DFT results

the reaction CH3CH2OH* → CH3CH2O* + H* on Ru(0001) precovered with 9.8 CO per nm² (1.02 nm² cell) was studied in rev-vdW-DF2 (remark: this method missed its lab check on clean surfaces' barriers; the barrier may be too high, as the path starts above the reactants' lowest state; any barrier to entering the layer is left out), where its energy of the transition state relative to the gas-phase reactant equals -0.02 eV.
the elementary step Al(CH3)3* → Al(CH3)2* + CH3* over Mo(321) in the presence of 3.6 preadsorbed N(CH3)2 species per nm² (surface cell area 1.11 nm²) was studied in optB88-vdW//rev-vdW-DF2 (remark: the same calculation in rev-vdW-DF2 missed its lab check on clean surfaces' barriers; the layer rearranges into a higher form than its reference, and a lower one may exist), where its energy of the transition state relative to the gas-phase reactant equals -0.48 eV.